Simulation summary

## reaction Ru(CH2CHCHCH2)* + O* → Ru(CH2CHCHCH)* + OH* on the Ru(10-11) surface
r2SCAN+rVV10//rev-vdW-DF2 results
remark: this method puts whole depositions too far uphill
reaction energy (each species adsorbed separately): 0.11 eV

## MoBr2(a) → MoBr(a) + Br(a) on the Mo(110) surface with a preadsorbed boron density of 23.2 atoms/nm², supercell area of 1.12 nm²
RPBE//rev-vdW-DF2 results
remark: this method puts whole depositions too far uphill
reaction energy (each species adsorbed separately): -0.50 eV